First-principles data

calcium orthogermanate (Ca2GeO4) (space group No. 62), (1 0 0) surface by r2SCAN+rVV10 → EA (semi-local DFT) 0.61 eV, depth of the valence band maximum below the vacuum level in semilocal DFT 4.88 eV